crystal, symmetry, case, theory, remark, result
LaMo2Si2C, "P4/mmm, no. 123", "Ge atom occupying a Si lattice site (Ge_{Si}), sublattice concentration 1/8", r2SCAN+SOC, -, density of electronic states g(E) within roughly 0.4 eV on either side of the Fermi level 0.469 states/eV per atom
Zr6NO, "P-31c, no. 163", -, r2SCAN meta-GGA, -, density of electronic states g(E) within roughly 0.4 eV on either side of the Fermi level 0.621 states/eV per atom
La3Pt4Ge2, "C2/m, no. 12", "neutral vacancy on the La sublattice (V_{La}) (site 1 of 2), simulation box of 27 atoms", BLYP, doubtful: the cell's symmetry or starting geometry may have kept it from a lower structure, density of electronic states g(E) within roughly 0.4 eV on either side of the Fermi level 0.659 states/eV per atom
MnFe2Co4Pd2, "P3m1, no. 156", "Ga atom occupying a Co lattice site (Ga_{Co}) (next to 9 Co and 3 Pd), doped with 25% gallium", DFT-LDA, -, density of electronic states g(E) within roughly 0.4 eV on either side of the Fermi level 1.281 states/eV per atom; degree of spin polarisation around E_F -26.53 %; total magnetic moment per cell 10.18 μ_B; max. atomic spin moment m_s 2.615 μ_B
SrCuGa6, P4/mmm, "neutral O interstitial, 32-atom cell", r2SCAN+SOC, -, density of electronic states g(E) within roughly 0.4 eV on either side of the Fermi level 0.214 states/eV per atom
TaSiTe, "P4/nmm, no. 129", "Se atom occupying a Te lattice site (Se_{Te}), sublattice concentration 1/8", optB88-vdW, -, density of electronic states g(E) within roughly 0.4 eV on either side of the Fermi level 0.431 states/eV per atom
BaPt2P2, I4/mmm, "neutral P interstitial, 25-atom cell", HSE06 hybrid DFT, -, density of electronic states g(E) within roughly 0.4 eV on either side of the Fermi level 0.257 states/eV per atom
Zr2AuAg, "P4/mmm, no. 123", "neutral vacancy on the Zr sublattice (V_{Zr}), simulation box of 32 atoms", HSE06 hybrid DFT, -, density of electronic states g(E) within roughly 0.4 eV on either side of the Fermi level 0.873 states/eV per atom
ScIr6Si4, P-6m2, "As substituting for Si (6-fold site), 1 in 12", HSE06 hybrid DFT, -, density of electronic states g(E) within roughly 0.4 eV on either side of the Fermi level 0.211 states/eV per atom
Au7Zn, "Fm-3m, no. 225", "In atom occupying a Zn lattice site (In_{Zn}), sublattice concentration 1/4", DFT (PBEsol), -, density of electronic states g(E) within roughly 0.4 eV on either side of the Fermi level 0.312 states/eV per atom
CsCl-type RhIn, Pm-3m, "Si substituting for Rh, 1 in 16", r2SCAN+SOC, -, density of electronic states g(E) within roughly 0.4 eV on either side of the Fermi level 0.458 states/eV per atom
Ni2In3, "P-3m1, no. 164", "Bi atom occupying an In lattice site (Bi_{In}) (11-fold site), sublattice concentration 1/18", GAM, "doubtful: the average over energy may be far from the value at the Fermi level itself, and can even change the other way", density of electronic states g(E) within roughly 0.4 eV on either side of the Fermi level 0.350 states/eV per atom
Ti4SnN2O, P-6m2, -, DFT (PBEsol), -, density of electronic states g(E) within roughly 0.4 eV on either side of the Fermi level 0.514 states/eV per atom
Hf3Zr3CN5, "P3m1, no. 156", -, rev-vdW-DF2, -, density of electronic states g(E) within roughly 0.4 eV on either side of the Fermi level 0.288 states/eV per atom
Sc3SiC, "Pm-3m, no. 221", "Sn atom occupying a Si lattice site (Sn_{Si}), sublattice concentration 1/7", HSEsol, -, density of electronic states g(E) within roughly 0.4 eV on either side of the Fermi level 0.376 states/eV per atom
Mo6TlS8, R-3, "Se substituting for S (3-fold site), 1 in 16", DFT (PBEsol), -, density of electronic states g(E) within roughly 0.4 eV on either side of the Fermi level 0.615 states/eV per atom
V5W11, P4/mmm, -, SOGGA, -, density of electronic states g(E) within roughly 0.4 eV on either side of the Fermi level 0.515 states/eV per atom
Hf2NiP, "P2_1/m, no. 11", -, r2SCAN+rVV10, -, density of electronic states g(E) within roughly 0.4 eV on either side of the Fermi level 0.568 states/eV per atom
Ta2VMn2Co, "Cmcm, no. 63", -, r2SCAN meta-GGA, -, density of electronic states g(E) within roughly 0.4 eV on either side of the Fermi level 1.195 states/eV per atom; ΔH_mix relative to Ta2VMn3 (P63/mmc) and Ta2VCo3 (P63/mmc) 83.72 meV/atom
Y2PdGa7, "C222, no. 21", "Hf atom occupying an Y lattice site (Hf_{Y}), sublattice concentration 1/6", HSE06 hybrid DFT, -, density of electronic states g(E) within roughly 0.4 eV on either side of the Fermi level 0.265 states/eV per atom
ScGe2BiSe5, "P3m1, no. 156", "Li atom occupying a Ge lattice site (Li_{Ge}) (site 2 of 2), sublattice concentration 1/8", r2SCAN+rVV10, -, density of electronic states g(E) within roughly 0.4 eV on either side of the Fermi level 0.129 states/eV per atom
Ag5BiTe6, "C2/m, no. 12", "neutral vacancy on the Te sublattice (V_{Te}) (site 2 of 2), simulation box of 36 atoms", DFT-LDA, "doubtful: the cells may differ in a second way, such as a distortion that only some of them made, so their differences needn't come from the stated change", density of electronic states g(E) within roughly 0.4 eV on either side of the Fermi level 0.474 states/eV per atom
WCoGe2Si2, "P4/mmm, no. 123", -, DFT (PBEsol), -, density of electronic states g(E) within roughly 0.4 eV on either side of the Fermi level 0.365 states/eV per atom
Ca5Ga3, "Fmmm, no. 69", "neutral vacancy on the Ca sublattice (V_{Ca}) (site 1 of 3), simulation box of 32 atoms", DFT (PBEsol), "doubtful: the average over energy may be far from the value at the Fermi level itself, and can even change the other way", density of electronic states g(E) within roughly 0.4 eV on either side of the Fermi level 0.879 states/eV per atom
RhNi, "I4_1/amd, no. 141", "neutral vacancy on the Ni sublattice (V_{Ni}), simulation box of 36 atoms", DFT (PBEsol), -, density of electronic states g(E) within roughly 0.4 eV on either side of the Fermi level 1.611 states/eV per atom
WC-type zirconium monotelluride, -, -, OFR2, -, density of electronic states g(E) within roughly 0.4 eV on either side of the Fermi level 0.269 states/eV per atom
Ti2V8GeSi5, "P1, no. 1", -, DFT-LDA, -, density of electronic states g(E) within roughly 0.4 eV on either side of the Fermi level 0.826 states/eV per atom
TaMn2S6, "C2/m, no. 12", -, r2SCAN+rVV10, -, density of electronic states g(E) within roughly 0.4 eV on either side of the Fermi level 0.414 states/eV per atom; degree of spin polarisation around E_F -24.45 %; max. atomic spin moment m_s 2.833 μ_B
Fe2Co3Pt2, "C2/m, no. 12", -, r2SCAN meta-GGA, doubtful: it relaxed to a cell whose proportions differ from the given one's by over 8%, density of electronic states g(E) within roughly 0.4 eV on either side of the Fermi level 0.661 states/eV per atom; degree of spin polarisation around E_F -59.42 %; arithmetic mean of the Voigt and Reuss shear moduli 63.78 GPa; Hill Young's modulus E_H 173.2 GPa; max. atomic spin moment m_s 3.132 μ_B; polycrystalline Poisson's ratio ν (Hill average) 0.358
Y6GeTe3Se2, "C2/m, no. 12", "I atom occupying a Te lattice site (I_{Te}) (site 1 of 2), sublattice concentration 1/9", DFT-LDA, -, density of electronic states g(E) within roughly 0.4 eV on either side of the Fermi level 0.424 states/eV per atom
VRh6Ga, P4/mmm, "neutral Rh vacancy (next to 8 Rh and 4 V), 32-atom cell", r2SCAN+SOC, -, density of electronic states g(E) within roughly 0.4 eV on either side of the Fermi level 0.865 states/eV per atom
Mg12In3Bi, "P4/mmm, no. 123", "neutral vacancy on the Mg sublattice (V_{Mg}) (site 1 of 5), simulation box of 32 atoms", HSE12s, -, density of electronic states g(E) within roughly 0.4 eV on either side of the Fermi level 0.369 states/eV per atom